First-principles data

Crystal & Space group & Theory & Result & experimental value \\
\hline
AlOZr$_2$ & P6$_3$/mmc, No. 194 & r2SCAN & ρ$_{calc}$ 5.85 g/cm³; energy relative to competing phases 186 meV atom⁻¹; cohesive energy E$_c$ 5.99 eV/atom; N(E$_F$) 0.55 per eV per atom & - \\
BaTiO3 & Pnma & r2SCAN & ρ$_{calc}$ 5.97 g/cm³; energy relative to competing phases -38 meV atom⁻¹; cohesive energy E$_c$ 6.45 eV/atom & BaTiO3 (P4mm): density 5.9 g/cm³ \\